Calculated properties

Crystal	Space group	System	Functional	Remark	Result
V_O with NH added near the interface of m-HfO₂(001) on a-SiO₂	-	0.7 Å from interface 1 in m-HfO₂	HSE06	one site in one model; the passivant doesn't stay bonded at the defect; the defect moves or rebonds away from this site; this method missed its lab check	isotropic hyperfine coupling constant A_iso of the 14N nucleus with the most spin density, charge state +4 16.8 MHz
cubic Dy2O3	-	Rh on Dy's site, on the 8a site with 6 O neighbours at a mean 2.28 Å	DD-RSH-CAM	-	ZPL (e⁻ capture at q = +1) 4.21 eV; structural relaxation energy after a defect of charge +1 captures an electron 0.95 eV; average phonon energy for electron capture in charge state +1 72 meV; lower bound on the HR factor for electron capture at charge +1 13.2; classical ΔEb for nonradiative electron capture at charge +1 2.78 eV; Eem (radiative e⁻ capture, initial charge +1) 3.26 eV
gas-phase silyl group transfer between ReCl₅ and SiHCl₃ producing Re(SiCl₃)Cl₄ and HCl	-	-	transition-state theory with Eckart tunneling on ωB97M-V//ωB97X-D3(BJ)	not checked against measurements; strong spin-orbit coupling is left out	log10 per-collision reaction probability (HPL, 100 °C) -22.5; log10 per-collision reaction probability (HPL, 200 °C) -18.8; log10 per-collision reaction probability (HPL, 300 °C) -16.4; log10 per-collision reaction probability (HPL, 400 °C) -14.7
hydroxylated m-HfO₂(001) with 7.6 bridging OH/nm²	-	band of the antisymmetric Hf-O stretch of O bonded to three Hf (the 3rd highest in wavenumber of 3 such; one mode per cell) at the reacting site before the step O-H* + (O)2HfCl2* → (O)3HfCl* + HCl (earlier: HfCl4 binds at O-H and loses Cl as HCl, then the grafted group loses Cl as HCl to another O-H; one surface proton had also moved), simulation cell of 1.1 nm²	PBEsol	such values missed their lab check in r2SCAN+rVV10; less sure, as it couples to atoms that were held	harmonic frequency ω 586 1/cm
W-O bond breaking by HF₂⁻(aq) in WO₃ modeled as a WO₂(OH)-OWO₂OH cluster	-	microsolvated by 4 extra waters, 1 mol/L etchant, metal binds the entering ligand first	LC-ωPBE-D3(BJ)/SMD//B3LYP-D4	this method missed its lab check; includes the metal's uptake of water; the metal may hold too few waters; forms with a further bridge, which can be much lower, were left out	G_rel of the reactant complex (RC) at 25 °C, with the infinitely separated reactants set to zero -64.6 kJ mol⁻¹; free energy of TS1 (W–F formation with H transfer) relative to the isolated reactants at 25 °C -46.1 kJ mol⁻¹; Gibbs free energy of the first intermediate (bond intact, new non-water ligand on the metal) relative to the separated reactants at 25 °C -86.7 kJ mol⁻¹; Gibbs energy of the W–F bond-forming transition state (TS2) at 25 °C measured from the reactants at infinite separation -60.4 kJ mol⁻¹; ΔG of the second intermediate vs. separated reactants (bond intact, new ligand other than H2O on the metal, 25 °C) -108.7 kJ mol⁻¹; ΔG(TS3, H transfer) vs. separated reactants at 25 °C -56.8 kJ mol⁻¹
a-InZnO (In:Zn = 1:5)	-	O atom (bonded to 3 Zn; to 4 Zn without the defect; 2.48 Å from the defect) at interstitial H (charge +1; as a hydroxyl; nearest metals Zn at 2.2 Å, Zn at 2.3 Å, Zn at 2.5 Å, Zn at 2.8 Å and Zn at 2.9 Å)	LAK on r2SCAN geometries	such values missed their lab check; a learned potential made the glass	¹⁷O NMR quadrupolar coupling parameter C_Q 3.84 MHz
a-InGaO (In:Ga = 1:2)	-	O atom (bonded to 2 In and 2 Ga; 3.86 Å from the defect) at an O vacancy (charge +2; the missing O was bonded to 1 In and 2 Ga; nearest metals Ga at 1.7 Å, Ga at 2.0 Å, In at 2.5 Å, Ga at 3.0 Å and Ga at 3.0 Å)	r2SCAN	not checked against measurements; a learned potential made the glass; without the cell's charged background, about 0.2 eV higher per unit of positive charge; with the core hole its sign may differ	O 1s binding energy shift in the initial-state approximation, relative to the O mean in the pristine film 0.10 eV; initial-state O 1s core-level binding energy shift relative to the same atom in the defect-free structure 0.41 eV
Mo	No. 229	ordered alloy with S substituting for 1 of 16 Mo atoms, electrically neutral P4mm cell of Mo₁₅S, tensile test along [100], fully relaxed apart from the imposed strain	RPBE	not checked against measurements; the cell distorts with no load, and only one orientation of that was followed; earlier instabilities weren't tested	ideal tensile strength σ_ideal at the first Cauchy stress maximum 18.3 GPa; critical engineering strain εc at peak tensile stress 15 %; relative change in ideal tensile strength (ITS) compared with the undoped material -33.3 %
orthorhombic (Pca2_1) Hf₀.₅Zr₀.₅O₂(001) ferroelectric capacitor with Ta-terminated TaN(111) electrodes at zero bias	-	8 cation planes thick, ordered alloy, rock-salt TaN strained to fit the film, abrupt single-domain model, polarization counted from cubic fluorite, with 1 O added for each outermost cation at its top interface	LDA on r2SCAN+rVV10 geometries	not checked against measurements; an electrode reconstructed	interface-averaged electron Schottky barrier in the up-polarized state minus that in the down-polarized state -0.40 eV; ΔE (Pup state minus P_down state) 0.42 J/m2
ZnGaInO₄	No. 10	nearest-neighbor N_O–Zn_Ga pair, cation-ordered structure, O site coordinated by 2 Ga + 2 Zn, average distance 1.99 Å, total magnetic moment 2 μB for q = 0 and 1 μB for q = -1, metastable configuration for q = -1	HSE06	one charge is never the lowest (negative U); the pair isn't bound at some charges; such values missed their lab check	Franck–Condon relaxation energy in charge state 0 after a vertical transition from charge state -1 0.73 eV; Huang–Rhys factor in charge state 0, starting from the geometry of charge state -1 19; effective phonon energy at charge 0, 0/-1 configuration coordinate 30 meV; Franck–Condon relaxation energy in charge state -1 after a vertical transition from charge state 0 0.85 eV; Huang–Rhys factor in charge state -1, starting from the geometry of charge state 0 21; effective phonon energy at charge -1, 0/-1 configuration coordinate 34 meV
gaseous Fe(dmbd)(CO)3	-	name: tricarbonyl(2,3-dimethylbutadiene)iron	binary-encounter-Bethe (BEB) theory on G0W0 levels//ωB97X-D3(BJ)	not checked against measurements	electron-impact TICS at 50 eV 26.1 Å²; electron-impact TICS at 70 eV 28.5 Å²; electron-impact TICS at 100 eV 28.6 Å²; electron-impact TICS at 200 eV 23.9 Å²; electron-impact TICS at 500 eV 14.7 Å²; electron-impact TICS at 1000 eV 9.13 Å²
the reaction Al(CH3)F2* → AlF2* + CH3* on Pt(111)	-	-	RPBE//rev-vdW-DF2	this method puts whole depositions too far uphill; a bond is so stretched that an adsorbate may be little more than its pieces	ΔE of reaction with adsorbates at infinite separation -0.40 eV
a-InGaO (In:Ga = 2:1)	-	In atom (with a share of the trapped electrons; neighbours O at 2.18, 2.20, 2.23 and 2.27 Å; nearest metal Ga at 2.64 Å; 2.55 Å from the defect) at interstitial H (charge -1; as a hydroxyl; nearest metals In at 2.6 Å, In at 2.8 Å, In at 2.8 Å, In at 2.8 Å and Ga at 2.8 Å)	LAK ΔSCF on r2SCAN geometries	not checked against measurements; a learned potential made the glass; metals trap two of the electrons, and in HSE06 such forms are almost never as stable as charge +1; includes a lasting rearrangement of the glass; without the cell's charged background, about 0.2 eV higher per unit of positive charge	In 3d binding energy relative to the average for indium in the defect-free film 0.11 eV
silicon oxycarbide (amorphous, 9 at% C, 0 at% H, model formula Si₄₂C₁₀O₆₄)	-	reaction Si-C + HCl → Si-Cl + H-C of one molecule with one Si-C bond, one site selected for low TS energy, d(Si–C) = 1.88 Å, attacked Si with 2 O and 2 C neighbors, leaving C with 4 Si, ∠Si–C–Si = 87°, 109°, 139° from the attacked bond	rev-vdW-DF2 on r2SCAN+rVV10 geometries	barely checked against measurements; the glass is a bond-switching model; probably about 0.2 eV too low, to judge by coupled cluster on molecules	transition-state energy relative to the gas-phase molecule and pristine glass 1.38 eV; reaction barrier measured from the molecule's most stable state beside the bond 1.78 eV
a-GaZnO (Ga:Zn = 1:5)	-	O atom (bonded to 4 Zn; 3.44 Å from the defect) at interstitial H (charge -1; as H on metal; nearest metals Zn at 1.6 Å, Zn at 1.7 Å, Ga at 3.3 Å, Zn at 3.4 Å and Zn at 3.5 Å)	r2SCAN	such values missed their lab check; a learned potential made the glass; usually not the lowest form at this charge; includes a lasting rearrangement of the glass	¹⁷O NMR quadrupolar coupling parameter C_Q 1.33 MHz; electric-field-gradient (EFG) asymmetry η 0.66
the reaction AlO* → Al* + O* on Al/Ru-terminated RuAl(110)	-	-	rev-vdW-DF2	this method puts whole depositions too far uphill	ΔE of reaction with adsorbates at infinite separation -0.08 eV